First-principles data

[DD-RSH-CAM] α-stannous oxide, interstitial gold (Au_i): d_min(Au–Sn), q = +1 = 2.54 angstrom